r2SCAN+rVV10 predicts that NbWS$_{2}$Te$_{2}$ (#187) (on the lattice of TiWS2Te2) has a D(E) averaged from about 0.2 eV below to about 0.2 eV above E$_{F}$ of 0.796 states/eV per atom.
MACE-MPA-0 (machine-learned potential) gives Sr$_{3}$PdAl$_{3}$Ge$_{2}$ (#189) a bulk modulus of 49 GPa.
rev-vdW-DF2 predicts that boron monoselenide (BSe) (#166) has a ΔH$_{f}$ of -0.16 eV/atom.
r2SCAN predicts that Zn3Ag5Al4 (Cm) has a bulk modulus of 102 GPa.